{"formula": "the reaction MoO2Cl2* + H* → MoO2Cl* + HCl* on Si-terminated tetragonal MoSi2(112)", "xc": "harmonic transition-state theory on r²SCAN+rVV10//rev-vdW-DF2", "remark": "the same calculation in rev-vdW-DF2 missed its lab check on barriers; the surface itself rearranges; a lower path, on which other bonds change too, may exist; only an estimate, as no saddle converged", "lg(k_rev/s⁻¹) at 300 °C, site-normalised, unit coverages": -0.8}